Task: estimate the PET-MAD-S 1.6 (machine-learned potential) result for Au1 Ni1 Pd1 Sn1 in P3m1, No. 156 (-1.2% isotropic strain within the (11-20) plane).
Answer: average volume per atom 18.1 Å³ per atom